crystal & space group & case & expt. & method & net spin moment [μB/atom] \\
\hline
rhombohedral FeBiO$_{3}$ & R3c & ε$_{biax}$ = -1.5% in the (0001) plane & FeBiO3 (perovskite): saturation moment per atom 0.01 μB (in a saturating field, 5 K, weak ferromagnetism of canted antiferromagnet, epitaxial film, SQUID magnetometry) & PBE & 0.00 \\